{"formula": "clean Ir(111) surface", "case": "I atom (bonded to Hf, and to Ir of the surface; one of 3 alike) of intact adsorbed HfI4, surface coverage 0.98 nm⁻²", "xc": "r2SCAN ΔSCF on r2SCAN+rVV10 geometries", "remark": "its lab check passed, but had no case like this; partly dissociated, with a bond stretched by over 18%; at best metastable, as a reacted form is lower", "I 3d5/2 core-electron binding energy (CEBE) from EF on a scale anchored to one measured line [eV]": 619.57}